HSE06 ΔSCF on r2SCAN geometries gives an O atom (neighbours Zn at 1.95 Å (which has 4 O), Zn at 2.04 Å (4 O), In at 2.10 Å (5 O), In at 2.14 Å (6 O)) in amorphous 1:3:2 indium-gallium-zinc oxide (defect-free, melt-quenched sample 2) (remark: not checked against measurements; a learned potential made the glass) a ΔBE(O 1s) relative to the O mean in the defect-free film of -0.42 eV. HSE06 ΔSCF on r2SCAN geometries gives an O atom (of a hydroxyl; neighbours Zn at 2.04 Å (which has 4 O), In at 2.14 Å (6 O), Ga at 2.18 Å (5 O); H at 1.022 Å; 1.02 Å from the defect) at interstitial H (charge +1; as a hydroxyl; nearest metals Zn at 2.4 Å, Ga at 2.5 Å, In at 2.6 Å, In at 2.7 Å and In at 2.7 Å) in amorphous 2:1:1 indium-gallium-zinc oxide (remark: a learned potential made the glass; without the cell's charged background, about 0.2 eV higher per unit of positive charge) a ΔBE(O 1s) relative to the O mean in the defect-free film of 1.36 eV. PBEsol ΔSCF on r2SCAN geometries predicts that an O atom (bonded to 3 W at 2.04 to 2.20 Å; 1.3 Å outside the electrode's outer plane) in a stack of amorphous Al2O3 between W(110) electrodes with 6.2 more O per nm² (remark: atoms' shifts narrowly missed their lab check; one small model of the interface; the stack has a lower, rebuilt form; the shift's zero is unsure by a few tenths of an eV) has an O 1s core-electron binding energy shift (ΔCEBE), zeroed at the mean for amorphous Al2O3 lying 3 to 5.5 Å from the metal of -1.09 eV, an initial-state contribution to the O 1s core-level shift relative to the mean line in the amorphous Al2O3 at 3 to 5.5 Å from the metal of 0.73 eV and a final-state contribution to the O 1s core-level shift relative to the mean line in amorphous Al2O3 3 to 5.5 Å from the metal of -1.82 eV. HSE06 ΔSCF on r2SCAN+rVV10 geometries gives an O atom (in Cl2HOZr; bonded to H and Zr, and to In of the surface) of the adsorbed product of the step O-ZrCl3* + H2O → O-ZrCl2(OH)* + HCl (earlier: ZrCl4 binds at O-H and loses Cl as HCl) on InGaZnO4 (amorphous, 6.9 surface OH per nm²) (coverage = 0.86/nm2) (remark: not checked against measurements; one small patch, and a learned potential made the glass; the surface is metastable, as it has a lower form; the product may have lower forms) an oxygen 1s core-electron binding energy shift (ΔCEBE) from O bonded to 2 H in gaseous H2O of -3.68 eV. r2SCAN ΔSCF gives an O atom (bonded to 2 Hf at 1.97 to 2.01 Å with an angle of 140°; 4.3 Å into the monoclinic HfO2(010) from the electrode's outer plane) in a stack of monoclinic HfO2(010) between TiN(001) electrodes (remark: atoms' shifts narrowly missed their lab check; one small model of the interface; the stack has a lower, rebuilt form; the shift's zero is unsure by a few tenths of an eV) an O 1s core-level shift with respect to the mean binding energy 3–5.5 Å from the metal in m-HfO2(010) of -0.40 eV. RPBE ΔSCF on r2SCAN+rVV10 geometries predicts that an O atom (in Cl3OW; bonded to W) of reacted WOCl4 (split into Cl3OW (on O and Ru) and Cl (on Ru)) on Ru(0001) surface with a 1/4 ML p(2×2) oxygen adlayer in hcp hollow sites (coverage = 0.99/nm2) (remark: not checked against measurements; other products may be lower) has an O 1s CLS vs. W-bonded O in gas-phase WOCl4 (WF of the adsorbate-free surface added) of -3.53 eV. HSE06 ΔSCF on r2SCAN geometries gives Te_O in α-Al2O3 in R-3c (charge 0, atom: O with 4 Al at 1.80 to 2.25 Å, 2.8 Å from the defect) (remark: such values missed their lab check) an O 1s core-level shift (CLS) referenced to the ideal bulk crystal of -0.76 eV. r2SCAN ΔSCF predicts that an O atom (neighbours Zn at 1.98 Å (which has 4 O), Zn at 2.03 Å (4 O), In at 2.18 Å (6 O), In at 2.23 Å (6 O)) in amorphous 2:1:2 indium-gallium-zinc oxide (defect-free, melt-quenched sample 2) (remark: not checked against measurements; a learned potential made the glass) has a ΔBE(O 1s) relative to the O mean in the defect-free film of -0.01 eV. LAK ΔSCF on r2SCAN geometries predicts that an O atom (neighbours Zn at 1.86 Å (which has 4 O), Zn at 1.91 Å (4 O), Zn at 1.98 Å (4 O); 3.08 Å from the defect) at an O vacancy holding one H (charge +1; as H on metal; the missing O was bonded to 1 In and 3 Zn; nearest metals Zn at 1.9 Å, In at 2.1 Å, Zn at 2.3 Å, Zn at 2.8 Å and Zn at 3.2 Å) in amorphous In-Zn-O with In:Zn = 1:3 (remark: not checked against measurements; a learned potential made the glass; without the cell's charged background, about 0.2 eV higher per unit of positive charge) has a ΔBE(O 1s) relative to the O mean in the defect-free film of -0.47 eV. HSE06 ΔSCF predicts that an O atom (bonded to 2 Si at 1.62 Å with an angle of 139°; 5.4 Å into the amorphous SiO2 from the interface) in a stack of model 2 of the SiO2/Si(001) interface (remark: atoms' shifts narrowly missed their lab check; one small model of the interface) has an O 1s BE shift (reference: mean peak position inside the amorphous SiO2 film) of 0.08 eV. HSE06 ΔSCF gives an O atom (bonded to 3 Hf at 2.02 to 2.18 Å; 3.6 Å from the defect's centre; 3.0 Å into the amorphous HfO2 from the interface) at an O vacancy (charge 0; 0.9 Å into the amorphous HfO2 from the interface) in a stack of HfO2 on Si(001) (remark: atoms' shifts narrowly missed their lab check; one small model of the interface) an O 1s binding energy shift with respect to the same atom without the defect of 0.06 eV. HSE06 ΔSCF on r2SCAN+rVV10 geometries predicts that an O atom (in CH2O2; bonded to H and C) of reacted HCOOH (turned into C2H5O2 (with CH3 from the slab, on Si)) on amorphous SiO2 bearing 4.1 silicon-bound CH3 groups per square nanometer (coverage = 0.69/nm2) (remark: not checked against measurements; one small patch, and a learned potential made the glass; other products may be lower) has a ΔBE(O 1s) vs. O bonded to H and C in HCOOH(g) of -2.58 eV. r2SCAN ΔSCF predicts that the (Ge_Zr + O_i) complex in monoclinic ZrO2 (charge 0, on the O site with 4 Zr at 2.15 to 2.27 Å, atom: O with 1 O at 1.44 Å, 1 Ge at 1.91 Å and 2 Zr at 2.26 to 2.66 Å, part of the defect) (remark: such values missed their lab check) has an O 1s binding energy minus its site-averaged value in the defect-free lattice of 2.84 eV, an initial-state contribution to the O 1s core-level shift relative to the average over O sites in the perfect crystal of 2.80 eV and a core-hole screening component of the O 1s XPS chemical shift with respect to the mean over oxygen sites in the defect-free crystal of 0.04 eV. HSE06 ΔSCF predicts that an O atom (bonded to 3 Al at 1.76 to 1.89 Å; 4.9 Å into the amorphous Al2O3 from the interface) in a stack of Al2O3 on Ge(001) (remark: atoms' shifts narrowly missed their lab check; one small model of the interface) has an O 1s BE shift (reference: mean peak position inside the amorphous Al2O3 film) of 0.10 eV. LAK ΔSCF on r2SCAN geometries gives an O atom (of a hydroxyl; neighbours Ga at 1.94 Å (which has 4 O), Zn at 2.25 Å (4 O), In at 2.27 Å (5 O); H at 0.974 Å; 0.97 Å from the defect) at interstitial H (charge -1; as a hydroxyl; nearest metals Ga at 2.5 Å, In at 2.8 Å, Zn at 2.8 Å, Zn at 3.2 Å and Ga at 3.3 Å) in amorphous 3:1:2 indium-gallium-zinc oxide (remark: a learned potential made the glass; it may ionize in a larger cell; metals trap two of the electrons, and in HSE06 such forms are almost never as stable as charge +1; without the cell's charged background, about 0.2 eV higher per unit of positive charge) a ΔBE(O 1s) relative to the O mean in the defect-free film of 2.48 eV. r2SCAN ΔSCF on HSE06 geometries predicts that an O atom (bonded to 3 Hf at 2.05 to 2.19 Å; 5.4 Å from the defect's centre; 4.1 Å into the amorphous HfO2 from the interface) at an O vacancy with added 2 F (charge 0; 0.8 Å into the amorphous HfO2 from the interface) in a stack of amorphous HfO2 film on amorphous InGaZnO4 (remark: atoms' shifts narrowly missed their lab check; one small model of the interface; includes a wider rearrangement of the stack; atoms move off their sites) has an O 1s binding energy shift with respect to the same atom without the defect of -0.19 eV. r2SCAN ΔSCF on r2SCAN+rVV10 geometries gives an O atom (bonded to C and Hf, and to Mo of the surface) of intact adsorbed Hf(OMe)4 on Mo(110) with half a monolayer of O adsorbed at three-fold hollows in a (2×1) pattern (coverage = 0.89/nm2) (remark: not checked against measurements) a core-level O 1s binding-energy shift (relative to O bonded to C and Hf in gaseous Hf(OMe)4, after adding the adsorbate-free surface's work function) of -0.30 eV, an initial-state part of the O 1s shift (relative to O bonded to C and Hf in gaseous Hf(OMe)4, after adding the adsorbate-free surface's work function) of 2.12 eV and a final-state (screening) part of the O 1s shift (relative to O bonded to C and Hf in gaseous Hf(OMe)4, after adding the adsorbate-free surface's work function) of -2.42 eV. PBEsol ΔSCF on r2SCAN geometries predicts that a vacancy of Mg next to a vacancy of O in MgO in Fm-3m (charge -2, atom: O with 5 Mg at 1.98 to 2.05 Å, 2.2 Å from the defect) (remark: such values missed their lab check) has an O 1s core-level shift (CLS) referenced to the ideal bulk crystal of -1.40 eV. RPBE ΔSCF on r2SCAN+rVV10 geometries predicts that an O atom (in CO; bonded to C; one of 2 alike) of reacted dicobalt hexacarbonyl tert-butylacetylene (split into C10H10Co2O4 (on Rh) and 2 × CO (on Rh)) on adsorbate-free Rh (111) facet (coverage = 1.01/nm2) (remark: not checked against measurements; other products may be lower) has a core-level O 1s binding-energy shift (relative to O bonded to C in gaseous CCTBA, after adding the adsorbate-free surface's work function) of -4.00 eV. PBEsol ΔSCF on HSE06 geometries predicts that an O atom (bonded to 2 Si at 1.67 to 1.68 Å with an angle of 120°; 5.9 Å from the defect's centre; 1.0 Å into the amorphous SiO2 from the interface at the Si face (0001) of 4H-SiC) at interstitial H (charge -1; 4.7 Å into the amorphous SiO2 from the interface at the C face (000-1) of 4H-SiC) in a stack of SiO2 on 4H-SiC(0001) and (000-1) (remark: atoms' shifts narrowly missed their lab check; one small model of the interface) has an O 1s binding energy shift with respect to the same atom without the defect of -0.50 eV, an O 1s chemical shift due to initial-state effects, relative to the same atom in the defect-free system of -0.50 eV and a final-state component of the O 1s CLS vs. the same atom in the defect-free cell of 0.00 eV. LAK ΔSCF on r2SCAN geometries predicts that an O atom (of a hydroxyl; neighbours Zn at 1.92 Å (which has 4 O), In at 2.06 Å (5 O); H at 0.991 Å; 0.99 Å from the defect) at interstitial H (charge -1; as a hydroxyl; nearest metals Zn at 2.4 Å, Ga at 2.5 Å, In at 2.5 Å, In at 3.0 Å and Ga at 3.2 Å) in amorphous In-Ga-Zn oxide (In:Ga:Zn = 2:2:1) (remark: a learned potential made the glass; it may ionize in a larger cell; metals trap two of the electrons, and in HSE06 such forms are almost never as stable as charge +1; without the cell's charged background, about 0.2 eV higher per unit of positive charge) has a ΔBE(O 1s) relative to the O mean in the defect-free film of 0.96 eV. HSE06 ΔSCF on r2SCAN geometries gives an O atom (neighbours Zn at 1.93 Å (which has 4 O), Zn at 1.97 Å (4 O), In at 2.08 Å (5 O)) in amorphous In-Zn oxide (In:Zn = 1:5) (defect-free, quenched sample 1) (remark: not checked against measurements; a learned potential made the glass) a ΔBE(O 1s) relative to the O mean in the defect-free film of -0.31 eV. HSE06 ΔSCF on r2SCAN geometries predicts that an O atom (neighbours Ga at 1.96 Å (which has 5 O), In at 2.19 Å (6 O), In at 2.19 Å (5 O), In at 2.32 Å (7 O); 3.99 Å from the defect) at an O vacancy holding one H (charge -1; as H on metal; the missing O was bonded to 3 In and 1 Zn; nearest metals Ga at 1.7 Å, In at 1.7 Å, In at 2.5 Å, In at 2.9 Å and Zn at 3.2 Å) in amorphous In-Ga-Zn oxide (In:Ga:Zn = 4:1:1) (remark: not checked against measurements; a learned potential made the glass; metals trap two of the electrons, and in HSE06 such forms are almost never as stable as charge +1; without the cell's charged background, about 0.2 eV higher per unit of positive charge) has a ΔBE(O 1s) relative to the O mean in the defect-free film of -0.44 eV. PBEsol ΔSCF on r2SCAN geometries predicts that P_Ge in alpha-quartz GeO2 in P3_121 (charge +1, atom: O with 1 P at 1.55 Å and 1 Ge at 1.80 Å, 1.5 Å from the defect) (remark: such values missed their lab check) has an O 1s core-level shift (CLS) referenced to the ideal bulk crystal of 1.96 eV. PBEsol ΔSCF on HSE06 geometries gives an O atom (bonded to 2 Si at 1.62 to 1.63 Å with an angle of 137°; 5.7 Å into the amorphous SiO2 from the interface) in a stack of SiO2 on strain-free, (001)-oriented Si0.25Ge0.75 (remark: atoms' shifts narrowly missed their lab check; one small model of the interface; the alloy is an ordered stand-in) an O 1s BE shift (reference: mean peak position inside the amorphous SiO2 film) of -0.01 eV, an O 1s XPS shift (initial-state part, referenced to the average peak position inside the amorphous SiO2 film) of 0.05 eV and a final-state screening component of the O 1s XPS shift from the mean line in the bulk-like region of the amorphous SiO2 of -0.06 eV. r2SCAN ΔSCF predicts that Mg on In's site next to a vacancy of O in bixbyite In2O3 in Ia-3 (charge +1, on the In site with 6 O at 2.13 to 2.23 Å, atom: O with 1 Mg at 2.10 Å and 3 In at 2.11 to 2.27 Å, 2.1 Å from the defect) (remark: such values missed their lab check) has an O 1s core-level shift (CLS) referenced to the ideal bulk crystal of 0.38 eV, an O 1s BE shift due to initial-state effects, relative to the perfect lattice of 0.35 eV and a final-state term of the O 1s CLS (referenced to the defect-free bulk) of 0.03 eV. PBEsol ΔSCF on r2SCAN+rVV10 geometries gives an O atom (bonded to Ta of the surface; one of 2 alike) of reacted O2 (split into 2 × O (on Ta)) on clean (100) facet of the cubic polymorph of TaN (distorted structure) (coverage = 0.65/nm2) (remark: not checked against measurements; the thin slab distorts; the surface is metastable, as it has a lower form; the slab is probably too thin, so it may be 0.4 eV off; other products may be lower) a shift in O 1s core ionisation energy (binding energy plus adsorbate-free surface work function) relative to oxygen attached to 2 H in H2O gas of -6.30 eV. LAK ΔSCF on r2SCAN geometries predicts that an O atom (neighbours Zn at 1.89 Å (which has 4 O), Zn at 1.92 Å (4 O), Zn at 1.94 Å (4 O); 2.44 Å from the defect) at interstitial H (charge -1; as H on metal; nearest metals Zn at 1.7 Å, Zn at 1.8 Å, Zn at 2.4 Å, Zn at 2.6 Å and Zn at 2.6 Å) in amorphous 1:1:4 indium-gallium-zinc oxide (remark: not checked against measurements; a learned potential made the glass; usually not the lowest form at this charge; without the cell's charged background, about 0.2 eV higher per unit of positive charge) has a ΔBE(O 1s) relative to the O mean in the defect-free film of -0.73 eV. LAK ΔSCF on r2SCAN geometries predicts that an O atom (neighbours Ga at 1.86 Å (which has 4 O), Ga at 1.91 Å (4 O), Ga at 2.03 Å (5 O); 3.89 Å from the defect) at interstitial H (charge -1; as H on metal; nearest metals Ga at 1.6 Å, Ga at 1.9 Å, Ga at 2.8 Å, Ga at 2.9 Å and Ga at 2.9 Å) in amorphous Ga2O3 (a-Ga2O3) (remark: not checked against measurements; a learned potential made the glass; usually not the lowest form at this charge; without the cell's charged background, about 0.2 eV higher per unit of positive charge) has a ΔBE(O 1s) relative to the O mean in the defect-free film of -0.24 eV. PBEsol ΔSCF on HSE06 geometries gives an O atom (bonded to 1 H at 0.98 Å, 1 Al at 1.92 Å and 1 Zn at 2.07 Å; bonded to the added H; 0.1 Å into the amorphous InGaZn4O7 from the interface) at C on O's site with added H (charge +4; spin moment 1 μB; 1.6 Å into the amorphous InGaZn4O7 from the interface) in a stack of amorphous Al2O3 on amorphous InGaZn4O7 (remark: atoms' shifts narrowly missed their lab check; one small model of the interface; the mean of any spin-split line; includes a wider rearrangement of the stack; a lower structure may be missing) an O 1s binding energy shift with respect to the same atom without the defect of 1.95 eV. r2SCAN ΔSCF on r2SCAN+rVV10 geometries predicts that an O atom (in CH2O2; bonded to C, and to Si of the surface) of reacted HCOOH (inserted into a surface Si-Si bond) on Cl-terminated Si(100)-(2×1) (one Cl per dimer atom) (coverage = 0.85/nm2) (remark: not checked against measurements; other products may be lower) has a ΔE_B(O 1s) relative to C-bonded O in HCOOH gas of -1.54 eV, an O 1s XPS shift due to initial-state effects, relative to C-bound O in HCOOH vapor of 1.42 eV and a final-state relaxation contribution to the O 1s chemical shift from oxygen bonded to carbon in the free HCOOH molecule of -2.96 eV. PBEsol ΔSCF on r2SCAN+rVV10 geometries gives an O atom (in OH; bonded to H, and to Si of the surface; donating an H bond to O) of reacted O3 (split into OH (with H from the slab, on Si) and HO2 (with H from the slab, on Si)) on 4H-SiC(0001) surface with each topmost Si atom capped by one H atom (coverage = 1.02/nm2) (remark: not checked against measurements; other products may be lower) a BE(O 1s) − BE(O 1s, O bonded to O in O3 gas) of -4.87 eV.